First-principles data

Crystal	Symmetry	Case	Method	Remark	Result
atomic I adsorbed on Al/Ni-terminated NiAl(110) precovered with 4.3 I per nm²	-	0.94 nm² cell	optB88-vdW//rev-vdW-DF2	the same calculation in rev-vdW-DF2 missed its lab check on clean surfaces	E_ads (negative if bound) -2.33 eV; ΔE_ads relative to the clean surface (positive = weaker adsorption) 0.35 eV
beta-Si3N4	P63/m	interstitial Si, net spin 0 μB at charge 0 and 1 μB at charge -1	HSE06 hybrid DFT	the spin is unsure	charge-state transition level (0/−) referenced to the VBM 4.03 eV; charge-state transition level (0/−) under the CBM 1.74 eV